We ran HSE06 on r²SCAN geometries on a Zn atom (bonded to 5 O; 2.42 Å from the defect) at an O vacancy (charge +2; the missing O was bonded to 1 In and 3 Zn; nearest metals Zn at 2.0 Å, In at 2.2 Å, Zn at 2.4 Å, Zn at 2.7 Å and Zn at 3.3 Å) in a-InGaZnO$_{4}$ (remark: such values missed their lab check; a learned potential made the glass; includes a lasting rearrangement of the glass) and found that its quadrupole coupling C_Q of ⁶⁷Zn is -23.5 MHz.
We ran HSE06 on r²SCAN geometries on a Zn atom (bonded to 5 O; 2.93 Å from the defect) at interstitial H (charge +1; as a hydroxyl; nearest metals Ga at 2.4 Å, Zn at 2.4 Å, Zn at 2.4 Å, Zn at 2.7 Å and Zn at 2.9 Å) in amorphous Ga-Zn oxide (Ga:Zn = 1:2) (remark: such values missed their lab check; a learned potential made the glass; includes a lasting rearrangement of the glass) and found that its quadrupole coupling C_Q of ⁶⁷Zn is -30.2 MHz.
We ran LAK on r²SCAN geometries on a Zn atom (bonded to 4 O; 3.03 Å from the defect) at an O vacancy holding one H (charge -1; as H on metal; the missing O was bonded to 1 Ga and 3 Zn; nearest metals Ga at 1.5 Å, Zn at 1.7 Å, Zn at 1.8 Å, Zn at 2.0 Å and Ga at 3.3 Å) in amorphous Ga-Zn oxide (Ga:Zn = 1:1) (remark: such values missed their lab check; a learned potential made the glass; metals trap two of the electrons, and in HSE06 such forms are almost never as stable as charge +1; the sign means little, as η is near 1) and found that its quadrupole coupling C_Q of ⁶⁷Zn is -23.3 MHz.
We ran r2SCAN on a Zn atom (bonded to 5 O; to 4 O without the defect; 3.60 Å from the defect) at an O vacancy holding two H (charge 0; as two H on metals; the missing O was bonded to 3 In; nearest metals In at 2.0 Å, In at 2.4 Å, In at 2.5 Å, In at 2.6 Å and In at 3.1 Å) in amorphous In-Ga-Zn oxide (In:Ga:Zn = 5:1:6) (remark: such values missed their lab check; a learned potential made the glass; includes a lasting rearrangement of the glass) and found that its quadrupole coupling C_Q of ⁶⁷Zn is 14.3 MHz and its field-gradient asymmetry η is 0.73.
When a Zn atom (bonded to 4 O; 3.52 Å from the defect) at interstitial H (charge +1; as a hydroxyl; nearest metals In at 2.3 Å, Zn at 2.5 Å, In at 2.6 Å, In at 2.6 Å and In at 2.9 Å) in amorphous In-Zn oxide (In:Zn = 1:1) is calculated with r2SCAN (remark: such values missed their lab check; a learned potential made the glass), the quadrupole coupling C_Q of ⁶⁷Zn is 17.6 MHz and the field-gradient asymmetry η is 0.73.
When a Zn atom (bonded to 4 O at 1.87 to 2.09 Å) in In-Ga-Zn oxide (amorphous, 4:1:1 metal atomic ratio) (quenched sample no. 4, free of defects) is calculated with r²SCAN with semicore states (remark: such values missed their lab check; a learned potential made the glass), the quadrupole coupling C_Q of ⁶⁷Zn is 34.6 MHz.
We ran r2SCAN on a Zn atom (bonded to 6 O; 3.91 Å from the defect) at an O vacancy holding one H (charge -1; as H on metal; the missing O was bonded to 1 In and 2 Zn; nearest metals Zn at 1.6 Å, Zn at 1.9 Å, In at 2.0 Å, Zn at 3.0 Å and Zn at 3.1 Å) in In-Ga-Zn oxide (amorphous, 1:1:2 metal atomic ratio) (remark: such values missed their lab check; a learned potential made the glass; it may ionize in a larger cell; metals trap two of the electrons, and in HSE06 such forms are almost never as stable as charge +1) and found that its quadrupole coupling C_Q of ⁶⁷Zn is -16.5 MHz and its field-gradient asymmetry η is 0.37.
We ran HSE06 on r²SCAN geometries on a Zn atom (bonded to 4 O; 3.73 Å from the defect) at interstitial H (charge +1; as a hydroxyl; nearest metals In at 2.6 Å, In at 2.8 Å, Ga at 2.8 Å, In at 2.9 Å and Ga at 3.1 Å) in In-Ga-Zn oxide (amorphous, 2:1:1 metal atomic ratio) (remark: such values missed their lab check; a learned potential made the glass) and found that its quadrupole coupling C_Q of ⁶⁷Zn is -14.2 MHz.
We ran LAK on r²SCAN geometries on a Zn atom (bonded to 4 O at 1.91 to 2.11 Å) in In-Ga-Zn oxide (amorphous, 1:3:2 metal atomic ratio) (quenched sample no. 5, free of defects) (remark: such values missed their lab check; a learned potential made the glass) and found that its quadrupole coupling C_Q of ⁶⁷Zn is 23.7 MHz.
We ran r2SCAN on a Zn atom (bonded to 4 O; 2.54 Å from the defect) at an O vacancy (charge +2; the missing O was bonded to 1 Ga and 3 Zn; nearest metals Zn at 2.1 Å, Ga at 2.3 Å, Zn at 2.5 Å, Zn at 2.6 Å and Zn at 3.1 Å) in In-Ga-Zn oxide (amorphous, 1:3:6 metal atomic ratio) (remark: such values missed their lab check; a learned potential made the glass; includes a lasting rearrangement of the glass) and found that its quadrupole coupling C_Q of ⁶⁷Zn is 31.5 MHz and its field-gradient asymmetry η is 0.21.
When a Zn atom (bonded to 4 O at 1.88 to 2.06 Å) in In-Ga-Zn oxide (amorphous, 2:2:1 metal atomic ratio) (quenched sample no. 7, free of defects) is calculated with r2SCAN (remark: such values missed their lab check; a learned potential made the glass), the quadrupole coupling C_Q of ⁶⁷Zn is 23.6 MHz and the field-gradient asymmetry η is 0.84.
We ran LAK on r²SCAN geometries on a Zn atom (bonded to 4 O; 3.47 Å from the defect) at an O vacancy holding one H (charge -1; as H on metal; the missing O was bonded to 2 In and 1 Ga; nearest metals In at 1.9 Å, In at 2.1 Å, Ga at 2.9 Å, In at 3.1 Å and Ga at 3.2 Å) in amorphous In-Ga-Zn oxide (In:Ga:Zn = 4:2:3) (remark: such values missed their lab check; a learned potential made the glass; it may ionize in a larger cell; metals trap two of the electrons, and in HSE06 such forms are almost never as stable as charge +1; includes a lasting rearrangement of the glass) and found that its quadrupole coupling C_Q of ⁶⁷Zn is -17.0 MHz.
We ran LAK on r²SCAN geometries on a Zn atom (bonded to 4 O at 1.92 to 2.03 Å) in In-Ga-Zn oxide (amorphous, 2:1:3 metal atomic ratio) (quenched sample no. 2, free of defects) (remark: such values missed their lab check; a learned potential made the glass) and found that its quadrupole coupling C_Q of ⁶⁷Zn is 14.4 MHz.
When a Zn atom (bonded to 4 O; 3.67 Å from the defect) at interstitial H (charge -1; as H on metal; nearest metals In at 1.9 Å, In at 1.9 Å, In at 3.0 Å, In at 3.1 Å and In at 3.4 Å) in amorphous In-Zn-O with In:Zn = 2:1 is calculated with HSE06 on r²SCAN geometries (remark: such values missed their lab check; a learned potential made the glass; the structure isn't a minimum in HSE06; usually not the lowest form at this charge), the quadrupole coupling C_Q of ⁶⁷Zn is 22.9 MHz.
When a Zn atom (bonded to 4 O at 1.92 to 2.09 Å) in amorphous In-Zn oxide (In:Zn = 1:5) (defect-free, quenched sample 2) is calculated with r²SCAN with semicore states (remark: such values missed their lab check; a learned potential made the glass), the quadrupole coupling C_Q of ⁶⁷Zn is 29.1 MHz.
We ran HSE06 on r²SCAN geometries on a Zn atom (bonded to 4 O; 3.72 Å from the defect) at interstitial H (charge -1; as a hydroxyl; nearest metals Zn at 2.4 Å, Zn at 2.4 Å, Zn at 2.6 Å, Zn at 2.6 Å and Zn at 2.7 Å) in amorphous Ga-Zn oxide (Ga:Zn = 1:5) (remark: such values missed their lab check; a learned potential made the glass; metals trap two of the electrons, and in HSE06 such forms are almost never as stable as charge +1; includes a lasting rearrangement of the glass) and found that its quadrupole coupling C_Q of ⁶⁷Zn is -13.3 MHz.
We ran r2SCAN on a Zn atom (bonded to 4 O; 3.90 Å from the defect) at an O vacancy (charge 0; the missing O was bonded to 1 In, 1 Ga and 1 Zn; nearest metals Ga at 1.4 Å, Zn at 1.5 Å, In at 2.8 Å, Ga at 3.3 Å and Zn at 3.5 Å) in In-Ga-Zn oxide (amorphous, 1:1:4 metal atomic ratio) (remark: such values missed their lab check; a learned potential made the glass) and found that its quadrupole coupling C_Q of ⁶⁷Zn is -15.5 MHz and its field-gradient asymmetry η is 0.83.
We ran HSE06 on r²SCAN geometries on a Zn atom (bonded to 4 O; 3.58 Å from the defect) at interstitial H (charge +1; as a hydroxyl; nearest metals Zn at 2.5 Å, Zn at 2.6 Å, In at 2.6 Å, In at 2.6 Å and Zn at 2.8 Å) in amorphous In-Zn-O with In:Zn = 1:2 (remark: such values missed their lab check; a learned potential made the glass) and found that its quadrupole coupling C_Q of ⁶⁷Zn is 19.4 MHz.
We ran LAK on r²SCAN geometries on a Zn atom (bonded to 5 O; to 4 O without the defect; 2.45 Å from the defect) at interstitial H (charge -1; as a hydroxyl; nearest metals Zn at 2.3 Å, Zn at 2.4 Å, In at 2.7 Å, Zn at 2.7 Å and Zn at 2.8 Å) in amorphous In-Zn-O with In:Zn = 1:3 (remark: such values missed their lab check; a learned potential made the glass; it may ionize in a larger cell; metals trap two of the electrons, and in HSE06 such forms are almost never as stable as charge +1; the sign means little, as η is near 1) and found that its quadrupole coupling C_Q of ⁶⁷Zn is 15.2 MHz.
When a Zn atom (bonded to 3 O; to 4 O without the defect; 3.23 Å from the defect) at an O vacancy holding two H (charge +2; as one H on metal and a hydroxyl; the missing O was bonded to 2 Ga and 2 Zn; nearest metals Ga at 1.8 Å, Zn at 2.2 Å, Ga at 2.3 Å, Zn at 2.5 Å and Ga at 3.2 Å) in amorphous Ga-Zn-O with Ga:Zn = 5:1 is calculated with HSE06 on r²SCAN geometries (remark: such values missed their lab check; a learned potential made the glass), the quadrupole coupling C_Q of ⁶⁷Zn is 46.1 MHz.
When a Zn atom (bonded to 4 O; 3.82 Å from the defect) at an O vacancy holding one H (charge -1; as H on metal; the missing O was bonded to 2 In, 1 Ga and 1 Zn; nearest metals Zn at 1.9 Å, Ga at 2.0 Å, In at 2.1 Å, In at 2.4 Å and Ga at 3.4 Å) in In-Ga-Zn oxide (amorphous, 3:1:2 metal atomic ratio) is calculated with LAK on r²SCAN geometries (remark: such values missed their lab check; a learned potential made the glass; it may ionize in a larger cell; metals trap two of the electrons, and in HSE06 such forms are almost never as stable as charge +1), the quadrupole coupling C_Q of ⁶⁷Zn is -20.2 MHz.
We ran LAK on r²SCAN geometries on a Zn atom (bonded to 3 O; to 4 O without the defect; 2.54 Å from the defect) at an O vacancy (charge +2; the missing O was bonded to 1 Ga and 2 Zn; nearest metals Zn at 2.4 Å, Zn at 2.5 Å, Ga at 2.7 Å, In at 2.9 Å and Ga at 3.4 Å) in In-Ga-Zn oxide (amorphous, 5:1:3 metal atomic ratio) (remark: such values missed their lab check; a learned potential made the glass) and found that its quadrupole coupling C_Q of ⁶⁷Zn is 58.3 MHz.